Within r²SCAN, Mn₄NiPd₅ [C2/m] is found to have an energy of formation of -0.42 eV per atom.
Within r²SCAN + SOC, Pt(IO3)4 [P-1] is found to have a valence spin splitting of 0.00 meV, a valence spin splitting coefficient α of 0.00 eV Å, a conduction spin splitting of 0.00 meV and a conduction spin splitting coefficient α of 0.00 eV Å.
Y₂Pt₃Al₉ [C2/c] was studied in r²SCAN, where its nearest neighbours (Pt–Al) equals 2.55 Å and its nearest neighbours (Y–Al) equals 3.02 Å.
PdAuF₆ [P2₁/c] was studied in r²SCAN, where its volume equals 14.1 Å³ per atom.
CsNaSnO3 [Cmcm] was studied in r²SCAN shifted to the HSE06 gap, where its refractive index at long wavelengths equals 1.78, its electronic permittivity equals 3.18, its refractive index at 589 nm equals 1.82, its birefringence at long wavelengths equals 0.046, its birefringence at 589 nm equals 0.051 and its Abbe number equals 32.
Within r²SCAN, Ni₅Pt₇ [Pmm2] is found to have an energy of formation of -0.10 eV per atom.
Within r²SCAN+rVV10, TlTaH₂Cl₈ [P1̄] is found to have a volume of 25.1 Å³ per atom.
NaLi₂AlF₆ [R3] was studied in r²SCAN, where its volume equals 10.2 Å³ per atom.
LiAuC₂ [P6̄m2] was studied in r²SCAN, where its mean electron mass equals 0.24 electron masses.
Within r²SCAN+rVV10, SrCaN [P2₁/m] is found to have a shear modulus of 11.6 GPa, a Young's modulus of 31.1 GPa, a Poisson ratio of 0.34, a density of 2.95 g/cm³, a hydrostatic bulk modulus of 29.5 GPa and a universal anisotropy index of 26.
Within r²SCAN, Au₄SnSb [P1] is found to have a states at Fermi level with spin-orbit coupling of 0.36 per eV per atom.
Cs₂MgNiCl₆ [P3̄m1] was studied in r²SCAN+U+rVV10 shifted to the HSE06 gap, where its refractive index at 589 nm (across c) equals 1.74 and its refractive index at 589 nm (along c) equals 1.75.